Computed values

crystal	system	method	remark	result
O-terminated TiN(111) with 1 ML O on the sites of the next N layer and H on 1/3 of the O atoms	reaction O-H* + HfCl4 → O-HfCl3* + HCl at a full inhibitor layer of 3-hexyne (bound by hexyne + H* → C6H11*; 3.1 per nm²), cell footprint 1.62 nm²	r2SCAN+rVV10	not checked against measurements; from a constrained structure, not a true saddle; the true top may be higher	transition-state energy relative to the separated reactants 1.08 eV; activation energy Ea referenced to the adsorbed state 1.52 eV; increase in TS energy caused by the inhibitor, relative to the uninhibited surface, each at its best site 2.17 eV
amorphous HfO2 with 6.7 OH per nm²	reaction [C2H4S2]H* + Hf(NMe2)4 → [C2H4S2]Hf(NMe2)3* + HNMe2 (Hf(NMe2)4 = tetrakis(dimethylamido)hafnium) at a full inhibitor layer of 1,2-ethanedithiol (bound by ethanedithiol + OH* → C2H5S2* + H2O; 3.3 per nm²), less one molecule per cell,, 1.19 nm² cell, gas at 10 Pa	transition-state theory on optB88-vdW//r2SCAN+rVV10	not checked against measurements; one patch of a glass that a learned potential made; with estimated vibrations	log10 of net reaction events per site per second at 150 °C, disregarding competing reactions 2.2; log10 of net reaction events per site per second at 250 °C, disregarding competing reactions 0.3; log10 of net reaction events per site per second at 350 °C, disregarding competing reactions -1.0